crystal, space group, method, crystal density [g cm⁻³], energy above the convex hull of competing phases [meV per atom], atomisation energy per atom [eV atom⁻¹]
Na2Zn2O3 (sodium zinc oxide), No. 14, r²SCAN, 4.20, 6, 3.52